At the rev-vdW-DF2 level, Al3B3N5As in P3m1 (remark: doubtful) shows an average DOS within approximately ±0.4 eV of the Fermi level of 0.074 states/eV per atom.
According to rev-vdW-DF2, ZrTi2MoSi8 in C222 (-2.4% uniaxial strain along [001]) has an average DOS within approximately ±0.4 eV of the Fermi level of 0.357 states/eV per atom.
According to r2SCAN, NbSi$_{5}$C$_{6}$ in P3m1 ((0001) in-plane biaxial strain of -0.8%) has an average DOS within approximately ±0.4 eV of the Fermi level of 0.185 states/eV per atom, a strain-induced change in total energy of 2.329 meV atom⁻¹ and a mean biaxial stress (tension positive) of -4.439 GPa.
According to LDA, PdCrOSe in Pm has an average DOS within approximately ±0.4 eV of the Fermi level of 0.664 states/eV per atom and a largest single-site spin moment (m$_{max}$) of 1.945 μ_B.
At the PBEsol level, Ti$_{7}$CN$_{6}$ in R$\bar{3}$m shows an average DOS within approximately ±0.4 eV of the Fermi level of 0.377 states/eV per atom.
According to rev-vdW-DF2, Fe7Ge4 in P-6m2 has an average DOS within approximately ±0.4 eV of the Fermi level of 0.905 states/eV per atom, a spin polarisation near the Fermi level of -34.97 % and a largest single-site spin moment (m$_{max}$) of 2.303 μ_B.
At the PBEsol level, PdPtGeSi in Pm shows an average DOS within approximately ±0.4 eV of the Fermi level of 0.263 states/eV per atom.
According to LAK, W$_{3}$NbSe$_{8}$ in P$\bar{6}$m2 has an average DOS within approximately ±0.4 eV of the Fermi level of 0.224 states/eV per atom.